Compound, Theory, E_g (PBE0) [eV]
double perovskite La2MgZrO6, PBE0, 5.87